Within r²SCAN, BaHg2CdZn in P4/nmm is found to have a width of the hyperbolic range of photon energy of 0.00 eV, a chroma C* of 1, a lightness L* of 80, a redness a* of -1, a yellowness b* of 0.00 and a least plasma energy over polarisations of 4.07 eV.